1. baddeleyite (ZrO2), Ge at the Zr position neighboring Ti at the Zr position, charge +1, spin 1/2, about C1 symmetry, nucleus: O with 1 Ti at 2.02 Å, 2 Zr at 2.23 to 2.35 Å and 1 O at 2.30 Å, with the most spin: HSE06 (remark: a lower, rearranged state exists) principal ¹⁷O hyperfine value (smallest in size) 48.7 MHz, principal ¹⁷O hyperfine value (middle in size) 49.7 MHz, principal ¹⁷O hyperfine value (largest in size) -283 MHz, core-polarization part of the isotropic ¹⁷O hyperfine coupling 96.7 MHz